Computed values

When triclinic Li<sub>5</sub>Ni<sub>3</sub>Mn<sub>2</sub>O<sub>10</sub> [P1, no. 1] is calculated with r2SCAN+U, the density is 4.66 g/cm³ and the energy above competing phases is 16 meV/atom. When monoclinic MgAsS<sub>3</sub> [C2/m, no. 12] is calculated with r2SCAN+rVV10, the density is 2.98 g/cm³, the energy above competing phases is 66 meV/atom and the cohesive energy is 3.52 eV/atom. When tetragonal Dy<sub>5</sub>Bi<sub>4</sub>Te [I4/m, no. 87] is calculated with r2SCAN, the density is 9.57 g/cm³, the energy above competing phases is 0 meV/atom and the states at Fermi level is 0.23 per eV per atom. We ran r2SCAN on trigonal Rb<sub>24</sub>La<sub>7</sub>YSb<sub>16</sub>O<sub>48</sub> [P-3m1, no. 164] and found that its density is 4.73 g/cm³, its energy above competing phases is 1 meV/atom and its cohesive energy is 4.50 eV/atom. We ran r2SCAN on tetragonal ZrNiAu [I4mm, no. 107] and found that its density is 11.60 g/cm³, its energy above competing phases is 39 meV/atom, its cohesive energy is 5.11 eV/atom and its states at Fermi level is 0.39 per eV per atom. We ran r2SCAN on monoclinic MoMnAs<sub>2</sub> [P2<sub>1</sub>/m, no. 11] and found that its density is 7.52 g/cm³, its energy above competing phases is 11 meV/atom, its cohesive energy is 4.02 eV/atom and its states at Fermi level is 0.20 per eV per atom. When Cu16Mg7CrSn8Te32 [I222] is calculated with r2SCAN+rVV10, the density is 5.53 g/cm³, the energy above competing phases is 42 meV/atom and the cohesive energy is 3.30 eV/atom. When Ca24Ru5VO36 [P-3] is calculated with HSE06, the density is 4.16 g/cm³ and the energy above competing phases is 25 meV/atom. We ran r2SCAN on hexagonal Ti<sub>4</sub>N<sub>3</sub>S [P6<sub>3</sub>/mmc, no. 194] (NSP calculation) and found that its density is 5.15 g/cm³, its cohesive energy is 6.33 eV/atom and its states at Fermi level is 0.385 per eV per atom. When CaMo2O4 [I41/amd] is calculated with r2SCAN+U, the density is 5.51 g/cm³. We ran rev-vdW-DF2 on SnTe [Pnma] and found that its density is 6.37 g/cm³ and its energy above competing phases is 28 meV/atom. Measurements on SnTe (rock salt, Fm-3m) find a density of 6.4 g/cm³ (300 K). When Cu3In [Pmmn] is calculated with r2SCAN, the density is 9.16 g/cm³, the energy above competing phases is 24 meV/atom, the cohesive energy is 3.53 eV/atom and the states at Fermi level is 0.30 per eV per atom.